When chalcopyrite BeCN2 [I-42d] is calculated with DD-RSH-CAM+SOC, the theoretical band gap is 6.12 eV.
When monoclinic sodium lanthanum actinium telluride Na3LaAc2Te6 [C2/m] is calculated with HSE06 hybrid DFT, the theoretical band gap is 2.25 eV.
When tetragonal silver indium antimonide AgInSb [P4/nmm] is calculated with AM05, the theoretical band gap is 0.00 eV.
We ran HISS on rhombohedral beryllium cadmium zinc telluride BeCd2ZnTe4 [R3m] and found that its theoretical band gap is 2.26 eV.
We ran MS2 on CuTl3P2Te2 [P-4m2] and found that its theoretical band gap is 0.00 eV.
When rhombohedral intermetallic Ni5AuSn6 [R-3] (at 4 gigapascals) is calculated with DFT (PBEsol), the theoretical band gap is 0.00 eV.
When Mg5PdSn [P4/mmm] is calculated with HISS, the theoretical band gap is 0.00 eV.
We ran HSE06 hybrid DFT on monoclinic ordered InAs0.25P0.25Sb0.5 [Cm] (+1.2% shear, axes [010] and [100]) and found that its theoretical band gap is 0.31 eV.
We ran HSE12s on Pt2HfGe2 [I4/mmm] and found that its theoretical band gap is 0.00 eV.
When trigonal barium tantalum oxide BaTa2O6 [P-31m] (biaxially strained by -0.8% in the (0001) plane) is calculated with HSE06 hybrid DFT, the theoretical band gap is 5.89 eV. As measured, unstrained BaTa2O6 (orthorhombic) has a band gap of 4.1 eV.
We ran DFT (PBEsol) on tetragonal molybdenum ruthenium rhodium silicide Mo2RuRh3Si2 [I4mm] (-2.4% strain along the [110] axis, no transverse cell relaxation) and found that its theoretical band gap is 0.00 eV.
We ran MS2 on NaSrLaBr6 [P3] and found that its theoretical band gap is 3.70 eV.